Calculated properties

HSE06 gives CuCs2SbCl6 (Fm-3m, cubic) a net spin moment of 0.0 μB/atom.